BiAsO4 (I41/amd, #141)
functional: DFT-HSE06
remark: doubtful: two programs disagree under PBEsol
calculated band gap: 4.87 eV

Nb3Ru (P4/mmm)
functional: AM05+SOC
calculated band gap: 0.00 eV

CsCuBr2 (P4/nmm)
functional: HSE12s
calculated band gap: 3.13 eV

GeSi5 (C222, #21), ε_biax = -1.5% in the (001) plane
functional: GW (G0W0 from HSE06)
calculated band gap: 0.95 eV

In2AlP2As (P3m1, #156), ε_biax = -0.8% in the (0001) plane
functional: r2SCANh
calculated band gap: 1.58 eV

HgZn3STe3 (R3m, #160), ε_biax = +0.75% in the (0001) plane
functional: DFT-PBEsol
calculated band gap: 0.00 eV

C6H8N3O5Re (P-1, #2)
functional: DD-r2SCANH
calculated band gap: 5.94 eV

stannite-type Cu2ZnGeSe4, 1 GPa
functional: HSEsol
calculated band gap: 0.80 eV
experiment: Cu2ZnGeSe4 (phase not stated) at ambient pressure: band gap = 1.63 eV (direct)

N2O (Pnma), at 6 GPa
functional: DD-RSH-CAM
calculated band gap: 10.05 eV

MgVCo4Ga2 (P4/mmm, #123)
functional: AM05
calculated band gap: 0.00 eV

Fe5Te4 (I4/m, #87)
functional: DFT-PBEsol
calculated band gap: 0.00 eV

Sn3N4 (Pnma)
functional: HSEsol+SOC
calculated band gap: 1.64 eV
experiment: Sn3N4 (γ, spinel, Fd-3m): band gap = 1.55 eV

CAl4Cl6O (R3m, #160)
functional: rVV10
calculated band gap: 2.39 eV

B2 CoAl
functional: DFT-HSE06
calculated band gap: 0.00 eV
experiment: band gap = 0 eV (metallic, no gap)

Nb2TaSiGe5 (C2, #5)
functional: DFT-HSE06
calculated band gap: 0.00 eV

Mg3SeTe2 (I-4m2, #119)
functional: DFT-HSE06
calculated band gap: 3.02 eV

rock-salt ZnO (Fm-3m, #225), under uniaxial strain of -0.5% in the [111] direction
functional: mBJ
calculated band gap: 2.85 eV
experiment: unstrained ZnO (wurtzite, P63mc): band gap = 3.2 eV

Zn3InAlSe6 (R3, #146), under biaxial strain of +3% in the (0001) plane, other dimensions fixed
functional: DFT-HSE06
calculated band gap: 2.12 eV

CdZrO3 (Pnma, #62), using the CaZrO3 cell parameters
functional: DFT-HSE06
calculated band gap: 4.08 eV

LiLuNiPb (F-43m)
functional: DFT-HSE06
calculated band gap: 0.39 eV

La2CoGa8 (P4/mmm), -2% uniaxial strain along [100]
functional: DFT (LDA)
calculated band gap: 0.00 eV

inverse Heusler Fe2CoSi, ε_biax = +1% in the (001) plane
functional: PBEsol+DMFT
calculated band gap: 0.00 eV

PbCr2O5 (P21/m)
functional: DFT-PBEsol
remark: not the ground state
calculated band gap: 0.00 eV

SiO2 (P212121, #19), ε_biax = +2% in the (010) plane
functional: DFT-HSE06
calculated band gap: 7.44 eV
experiment: unstrained SiO2 (quartz, P3121): band gap = 9.0 eV (approximate)